Simulation summary

| compound | symmetry | functional | ρ [g cm⁻³] | E_compound − E_competing phases [meV/atom] | density of states at the Fermi level [per eV per atom] |
|---|---|---|---|---|---|
| NbTeSe | P21/m | r²SCAN+D4 | 6.74 | 47 | 0.54 |